RPBE-D3//r2SCAN+rVV10 predicts that HCl on the (101) surface of α-cristobalite SiO2 carrying 4.9 Si–CH3 groups per nm² (coverage 0.61 × 10¹⁴ cm⁻², molecular state) (remark: not checked against measurements) has an E_slab+ads − E_slab − E_ads,free of -0.32 eV.
r2SCAN on r2SCAN+rVV10 geometries gives one H2O molecule in a-InGaZnO4 (most stable location in one simulation box, center-to-nearest-atom distance in undisturbed glass: 2.09 Å, shortest contact: H···O 1.45 Å) (remark: not checked against measurements; a learned potential made the glass; for the intact gas, which may also react with the glass) a gas insertion energy E_ins (w.r.t. the free gas, negative for binding) of -0.56 eV.
r2SCAN-D4//ωB97X-D3(BJ) gives the gas-phase dissociation ZnCl(OiPr) → Zn(OiPr) + Cl (remark: not checked against measurements) a bond dissociation energy D_0 of 4.44 eV.
hybrid DFT (HSE06) gives a hydrogen interstitial defect in ordered Hf0.5Zr0.5O2 (space group P-1, no. 2) (chemically ordered alloy) (remark: a lower state may be missing) a highest stable charge state of 1 e and a lowest stable charge state q of -1 e.
hybrid DFT (HSE06) predicts that arsenic at the nitrogen position in β-trisilicon tetranitride (N Wyckoff position 6h, defect charge +2, As displaced on relaxation, similar to a close interstitial-vacancy pair) has a 3rd shortest As–Si distance, counting neighbors of As and of its unrelaxed position of 2.76 angstrom and a longitudinal spring constant between arsenic and its 3rd nearest silicon atom among the neighbors of its relaxed and initial positions of 4.2 eV/Å².
DFT-PBEsol predicts that the perovskite compound BaSnO3 ((111)-oriented film under -2% biaxial strain, space group C2/c, pseudocubic axes with a ≤ b ≤ c, single domain, 0 K, constant strain) (remark: not checked against measurements; its symmetry isn't settled) has an out-of-plane ε_r between E = −1 and +1 MV/cm of 20.3, a P_ind normal to the film (E = 1 MV/cm) of 1.71 μC/cm2 and an out-of-plane W_st at 1 MV/cm of 0.85 J/cm³.
r2SCAN on r2SCAN+rVV10 geometries predicts that a C atom (bonded to 3 H and C; one of 4 alike) of intact adsorbed SiH3(NiPr2) on pristine p(2×2)-reconstructed Si(100) with buckled dimers (0.85 nm⁻² coverage) (remark: at best metastable, as a reacted form is lower) has an initial-state Bader charge of C (no core hole) of -0.04 e, an atoms-in-molecules (AIM) charge on C with the core vacancy present and its charge counted of -1.15 e, a number of electrons gained by the adsorbate on core-hole formation from Bader analysis, which overestimates the charge transfer of 0.15 and a spread of initial-state C 1s binding-energy shifts over like sites (maximum minus minimum) of 0.18 eV.
DFT (r2SCAN) gives the Mg_Cu + O_i defect complex in copper (space group Fm-3m, no. 225) (108-atom host supercell) a Mg–O distance in the lowest-energy configuration found of 1.90 angstrom.